- single-layer MoSi2N4 supported on Pb(110): r2SCAN+rVV10 with HSE06 band edges (remark: this method failed a lab check: a barrier's change between two contacts, against spectra) electron barrier 0.0966 eV, hole barrier 2.28 eV
- single-layer TiS3 supported on Au(111): r2SCAN+rVV10 with HSE06 band edges (remark: this method failed a lab check: a barrier's change between two contacts, against spectra) electron barrier 0.282 eV, hole barrier 0.833 eV
- Re/BP(001) interface: r2SCAN with HSE06 band edges (remark: this method failed a lab check: a barrier's change between two contacts on one III–V crystal; this method failed a lab check: a barrier's change between two nitrides or other such compounds on Si or Ge) electron barrier 1.11 eV, hole barrier 0.841 eV
- Ag(100) on top of CuScO2(10-10): r2SCAN+rVV10 with HSE06 band edges (remark: this method failed a lab check: a barrier's change between two metals on one substrate) electron barrier 1.70 eV, hole barrier 1.96 eV